Calculated properties

Crystal  Space group  Method  Remark  Total magnetic moment per atom [μB per atom]
WNiBe  No. 40  DFT-r2SCAN  -  0.00
CaCu$_{2}$Ga$_{2}$  No. 139  DFT-r2SCAN  -  0.00
W4O5(PO4)4  P1  r2SCAN+U  -  0.07
NaLa(CN2)2  I422  DFT-r2SCAN  -  0.00
FeHfTe  No. 216  DFT-r2SCAN  -  0.00
GaSnSbO$_{6}$  No. 102  DFT-HSE06  -  0.00
CsLa$_{4}$Ni$_{9}$ZnGe$_{10}$  No. 119  DFT-r2SCAN  -  0.00
cubic spinel Ge$_{2}$SiN$_{4}$  -  DFT-r2SCAN  -  0.00
NaCa$_{3}$CoO$_{6}$  No. 15  DFT-r2SCAN  -  0.18
LiSn$_{2}$O$_{3}$(OH)$_{3}$  No. 31  r2SCAN+rVV10  -  0.00
Sr4SbTe2Br  I4/mmm  r2SCAN+rVV10  -  0.00
ScAl$_{2}$  No. 191  DFT-r2SCAN  -  0.00
RbKNaTlF$_{6}$  No. 2  DFT-r2SCAN  -  0.00
Na$_{2}$LaNiAl$_{21}$O$_{35}$  No. 2  DFT-r2SCAN  -  0.00
K$_{2}$InCr$_{2}$HfSe$_{8}$  No. 5  DFT-r2SCAN  the magnetic order is undecided  0.39
Sc$_{15}$VRu$_{8}$OsPt$_{7}$  No. 160  DFT-r2SCAN  -  0.00
FeAsO$_{3}$  No. 14  r2SCAN+U  -  0.00
RbMg$_{4}$AlV$_{4}$Si$_{16}$O$_{48}$  No. 2  DFT-r2SCAN  -  0.00
Zn$_{16}$PdSn$_{7}$O$_{32}$  No. 12  r2SCANh  -  0.00
Pd38Zn6As  Amm2  DFT-r2SCAN  the magnetic order is undecided  0.07
CrSnF$_{7}$  No. 14  DFT-r2SCAN  -  0.00
Ba4LaO5  I4  DFT-r2SCAN  -  0.00
body-centered cubic silver  -  DFT-r2SCAN  -  0.00
NaCu$_{2}$GeSe$_{4}$  No. 121  r2SCAN+rVV10  the magnetic order is undecided  0.12